{"compound": "α-cristobalite SiO₂(101) slab with a surface concentration of 4.9 F atoms per nm²", "system": "ligand transfer F* + TiBr4 → Br* + TiFBr3, which hands Br to a top Si atom (originally bonded to 3 O and 1 F), 1.63 nm² surface cell", "method": "ωB97M-V//r2SCAN+rVV10", "remark": "r2SCAN+rVV10 missed its lab check on barriers", "ΔE‡ relative to the adsorbed state [eV]": 1.33, "apparent activation barrier relative to the separated reactants [eV]": 0.93, "transition-state energy relative to the adsorbed products [eV]": 1.06, "highest overall barrier between any state and a later state, with the desorption step counted [eV]": 1.33}